First-principles data

CoCuAl3 (space group P3m1), (11-20) surface, 4.0 Å film | optB86b-vdW (remark: doubtful: it includes the strain energy of another functional's geometry) | E_surf: 1.78 J/m^2
NbTaMgO6(100) slab (space group P-42_1m), 4.7 Å thick layer | vdW-DF-cx (remark: doubtful: it includes the strain energy of another functional's geometry) | E_surf: 1.28 J/m^2